crystal; symmetry; case; method; result
Mg3PbS4; #221; -; LAK; average DOS within approximately ±0.2 eV of the Fermi level 0.005 states/eV per atom
ordered GaSb0.75P0.25; #215; -; DFT-PBEsol; average DOS within approximately ±0.2 eV of the Fermi level 0.018 states/eV per atom
TaTi2C3; #164; -; MS2; average DOS within approximately ±0.2 eV of the Fermi level 0.237 states/eV per atom
HfMoCN; P3m1; -1.5% biaxial strain in the (0001) plane; WC; "average DOS within approximately ±0.2 eV of the Fermi level 0.323 states/eV per atom; Fermi velocity averaged over the Fermi surface 4.006 10⁵ m/s; strain energy 10.00 meV/atom; direction-averaged in-plane stress σip (positive for tension) -10.39 GPa"